Computed values

## amorphous phase of GeSe, one He atom, at the transition state in the bottleneck of one simulation cell, centered 2.5 Å from the nearest atom of the unperturbed glass, shortest contact He···Se 2.78 Å
r²SCAN+rVV10 results
remark: a learned potential made the glass
harmonic wavenumber of the guest with the glass held still (highest mode): 380 cm-1
harmonic wavenumber of the guest with the glass held still (2nd highest mode): 190 cm-1

## V_O–N complex near the o-HfO₂(100)/a-SiO₂ interface, in orthorhombic HfO₂, 0.7 Å from interface 1
HSE06 hybrid DFT results
remark: one site in one model; a lower state of another sort isn't counted; not checked against measurements
passivation reaction energy (negative if exothermic) exchanging atoms with N2 molecules (Fermi level at mid-gap of orthorhombic HfO2): 2.05 eV
passivation reaction energy (negative if exothermic) from NH3, releasing 3/2 H2 (Fermi level at mid-gap of orthorhombic HfO2): 3.16 eV